At the HSE (32% exact exchange) level, tin-doped Al36Ga10B2N48 subjected to +1% strain shows a mixing energy with respect to the strain-free binaries of 75 meV per cation.
At the HSE (32% exact exchange) level, S in Al36Ga12N48 at +1% strain shows a mixing energy with respect to the strain-free binaries of 6 meV per cation.
At the HSE (32% exact exchange) level, S in Al38Ga10N48 shows a mixing energy with respect to the strain-free binaries of 7 meV per cation.
According to HSE (32% exact exchange), silicon-doped Al43Ga5N48 subjected to +1.5% strain has a mixing energy with respect to the strain-free binaries of 6 meV per cation.
At the HSE (32% exact exchange) level, germanium-doped Al40Ga6In1B1N48 subjected to −2% strain shows a mixing energy with respect to the strain-free binaries of 97 meV per cation.
According to HSE (32% exact exchange), oxygen-doped Al8Ga36In4N48 subjected to +1.5% strain has a mixing energy with respect to the strain-free binaries of 37 meV per cation.
According to HSE (32% exact exchange), tin-doped Al23Ga25N48 subjected to −1% strain has a mixing energy with respect to the strain-free binaries of 27 meV per cation.
At the HSE (32% exact exchange) level, O in Al11Ga36In1N48 at +1.5% strain shows a mixing energy with respect to the strain-free binaries of 12 meV per cation.